crystal; symmetry; method; electron mass (along b) [m_e]; electron mass (along [101]) [m_e]; electron mass (along [10−1]) [m_e]
Br4 In1 K1 Tl2; P2/m, monoclinic; r2SCAN+rVV10; 0.26; 0.28; 0.84